DFT results

acid hydrolysis of the B–F bond in [B(OH)F$_{2}$–F]⁻ by H$_{3}$O⁺ in aqueous solution, extra explicit H2O: 3, etchant: 1 mol/L, mechanism: dissociative by r2SCAN-D4/SMD//B3LYP-D4 (remark: this method missed its lab check; no saddle was found, so a constrained structure stands in for it) → ΔG$_{TS2}$ relative to the free reactants (B-O bond forming, T = 25 °C) 65.7 kJ/mol
aqueous Si(OSiH$_{3}$)$_{2}$(OH)-OSiH$_{3}$ + HF reaction (Si–O cleavage, SiO$_{2}$ cluster model), plus 3 explicit H2O, etchant conc. 1 M, proceeding associatively by PBE0-D3(BJ)/SMD//B3LYP-D4 (remark: this method missed its lab check; in ωB97M-V/SMD it lies below a neighboring minimum, so is no barrier from that side) → Gibbs energy ΔG of transition state 2 (transfer of hydrogen) relative to the infinitely separated reactants at 25 °C 46.8 kJ/mol, free energy at 25 °C of the third activated complex (cleavage of the Si-O bond) with the separated reactants taken as zero 49.7 kJ/mol
the aqueous cleavage of the Ga-As bond of Ga(OH)2(H2O)-AsH2 (a cluster model of GaAs) by OH⁻, 1 further explicit water, etchant at 1 mol/L, hydrolysis by DLPNO-CCSD(T)/CBS//B3LYP-D4 plus ωB97M-V/SMD solvation (remark: this method missed its lab check; in ωB97M-V/SMD it lies below a neighboring minimum, so is no barrier from that side; includes the metal's uptake of water; the metal may hold too few waters; with so few waters the separated reactants lie too high, so the etchant seems too reactive) → Gibbs energy ΔG of transition state 2 (transfer of hydrogen) relative to the infinitely separated reactants at 25 °C 5.8 kJ/mol
OH⁻ attack on a Si(GeH$_{3}$)$_{3}$-GeH$_{3}$ cluster representing SiGe with Si–Ge bond rupture in aqueous medium, plus 3 explicit H2O, etchant conc. 1 M, proceeding associatively by PBE0-D3(BJ)/SMD//B3LYP-D4 (remark: this method missed its lab check; no saddle was found, so a constrained structure stands in for it) → ΔG$_{TS2}$ relative to the free reactants (Si-Ge breaking, T = 25 °C) 68.4 kJ/mol
scission of the Si-N bond of Si(NHSiH$_{3}$)$_{2}$F-NHSiH$_{3}$ (a Si3N4 model cluster) by NH$_{2}$O⁻ in aqueous solution, plus 3 explicit H2O, etchant conc. 1 M, proceeding associatively by r2SCAN-D4/SMD//B3LYP-D4 (remark: this method missed its lab check; in ωB97M-V/SMD it lies below a neighboring minimum, so is no barrier from that side) → Gibbs energy ΔG of transition state 2 (transfer of hydrogen) relative to the infinitely separated reactants at 25 °C 12.8 kJ/mol
the aqueous cleavage of the Si-O bond of Si(OSiH3)2(OH)-OSiH3 (a cluster model of SiO2) by NH2OH (by its O), 3 further explicit waters, etchant at 1 mol/L, associative path by ωB97M-V/SMD//B3LYP-D4 (remark: this method missed its lab check; in ωB97M-V/SMD it lies below a neighboring minimum, so is no barrier from that side) → Gibbs energy ΔG of transition state 2 (transfer of hydrogen) relative to the infinitely separated reactants at 25 °C 87.1 kJ/mol, free energy at 25 °C of the third activated complex (cleavage of the Si-O bond) with the separated reactants taken as zero 82.5 kJ/mol
the aqueous oxidation of the Ge-H bond of Ge(SiH3)2(OH)-H (a cluster model of SiGe) by HO2⁻, 3 further explicit waters, etchant at 1 mol/L, multistep oxidation by ωB97M-V/SMD//B3LYP-D4 (remark: this method missed its lab check; probably too high, as this functional overestimates saddles with a long O-O bond) → Gibbs energy at 25 °C of the 2nd TS (forming bond H–O, breaking bonds Ge–H and O–O) minus that of the separated reactants 115.9 kJ/mol
aqueous cleavage of the Si-Br bond of Si(SiH3)3-Br (a cluster model of silicon after a halogen's etch) by water (helped by F⁻), plus 3 explicit H2O, etchant conc. 1 M, proceeding associatively by ωB97M-V/C-PCM//B3LYP-D4 (remark: this method missed its lab check; in ωB97M-V/SMD it lies below a neighboring minimum, so is no barrier from that side) → free energy at 25 °C of the transition state TS2 for Si–Br cleavage with 2-fold H transfer relative to the reactants at infinite separation -10.5 kJ/mol
Si-O bond-breaking step in wet etching of SiO$_{2}$ (modeled by the Si(OSiH$_{3}$)$_{2}$(OH)-OSiH$_{3}$ cluster) by liquid water, model with 3 extra explicit waters, reacting associatively in pure water by r2SCAN-D4/SMD//B3LYP-D4 (remark: this method missed its lab check; in ωB97M-V/SMD it lies below a neighboring minimum, so is no barrier from that side) → Gibbs energy ΔG of transition state 2 (transfer of hydrogen) relative to the infinitely separated reactants at 25 °C 65.0 kJ/mol, free energy of the third activated complex (H transfer) relative to the sum of the individual reactant free energies at 25 °C 62.1 kJ/mol
aqueous cleavage of the Zn-O bond of Zn(OH)(H2O)2-OSn(OH)3 (a cluster model of an oxide of In, Ga, Zn or Sn, such as IGZO or ITO) by oxalic acid, 3 added explicit waters, c(etchant) = 1 mol/L, via initial addition of the new group to the metal by ωB97M-V/C-PCM//B3LYP-D4 (remark: this method missed its lab check; the vibrations don't confirm a saddle; includes the metal's uptake of water; the metal may hold too few waters; forms with a further bridge, which can be much lower, were left out) → ΔG$_{TS2}$ relative to the free reactants (Zn-O bond forming, T = 25 °C) -91.6 kJ/mol
hydrolytic Si–N scission by the acid H$_{3}$O⁺(aq) in a Si(NH$_{2}$)F$_{2}$-N(SiH$_{3}$)$_{2}$ cluster representing silicon nitride, plus 3 explicit H2O, etchant conc. 1 M, proceeding associatively by LC-ωPBE-D3(BJ)/SMD//B3LYP-D4 (remark: this method missed its lab check; in ωB97M-V/SMD it lies below a neighboring minimum, so is no barrier from that side) → Gibbs energy ΔG of transition state 2 (transfer of hydrogen) relative to the infinitely separated reactants at 25 °C -5.9 kJ/mol
aqueous cleavage of the Si-Cl bond of Si(OSiH3)3-Cl (a cluster model of SiO2 with leftover Cl) by water (helped by HF), plus 3 explicit H2O, etchant conc. 1 M, proceeding associatively by PBE0-D3(BJ)/SMD//B3LYP-D4 (remark: this method missed its lab check; in ωB97M-V/SMD it lies below a neighboring minimum, so is no barrier from that side) → Gibbs free energy of TS2 (Si–Cl bond cleavage with H transfer) relative to the separated reactants at 25 °C 53.9 kJ/mol
aqueous-phase Si–O bond scission in the SiO$_{2}$ cluster model Si(OSiH$_{3}$)$_{3}$-OH by HF in the presence of HCl, associative route in 1 M pre-associated etchant with 3 extra explicit solvent waters by LC-ωPBE-D3(BJ)/SMD//B3LYP-D4 (remark: this method missed its lab check; in ωB97M-V/SMD it lies below a neighboring minimum, so is no barrier from that side) → Gibbs energy ΔG of transition state 2 (transfer of hydrogen) relative to the infinitely separated reactants at 25 °C 47.2 kJ/mol, free energy of the third activated complex (H transfer) relative to the sum of the individual reactant free energies at 25 °C 41.1 kJ/mol, G$_{rel}$ of the 4th TS (H transfer, 25 °C, zero at separated reactants) 42.2 kJ/mol
Ge–Ge bond rupture on HF$_{2}$⁻ attack in aqueous medium (germanium represented by the cluster Ge(GeH$_{3}$)F$_{2}$–GeH$_{3}$), plus 3 explicit H2O, etchant conc. 1 M, proceeding associatively by LC-ωPBE-D3(BJ)/SMD//B3LYP-D4 (remark: this method missed its lab check; the vibrations don't confirm a saddle) → Gibbs energy of the second transition state relative to the separated reactants (Ge-F forms, Ge-Ge breaks and H transfer, 25 °C) 151.6 kJ/mol
aqueous etch step in which water breaks the Si-O bond of the Zr-silicate cluster Si(OH)$_{3}$-OZr(OH)$_{3}$ with the aid of H$_{3}$PO$_{4}$, plus 3 explicit H2O, etchant conc. 1 M, proceeding associatively by r2SCAN-D4/SMD//B3LYP-D4 (remark: this method missed its lab check; in ωB97M-V/SMD it lies below a neighboring minimum, so is no barrier from that side; includes the metal's uptake of water; the metal may hold too few waters; forms with a further bridge, which can be much lower, were left out) → Gibbs energy ΔG of transition state 2 (transfer of hydrogen) relative to the infinitely separated reactants at 25 °C -4.0 kJ/mol
the aqueous cleavage of the Ge-Ge bond of Ge(GeH3)(OH)2-GeH3 (a cluster model of germanium) by HCl, 3 further explicit waters, etchant at 1 mol/L, its parts already together, direct path with no adduct by PBE0-D3(BJ)/SMD//B3LYP-D4 (remark: this method missed its lab check; in ωB97M-V/SMD it lies below a neighboring minimum, so is no barrier from that side) → ΔG(TS2, 2 H transfers) vs. separated reactants at 25 °C 112.6 kJ/mol